Calculated properties

Within PET-OMat-S (machine-learned potential), MnAg3Pt5 (space group Imm2, no. 44) is found to have a formation enthalpy of -0.06 eV atom⁻¹.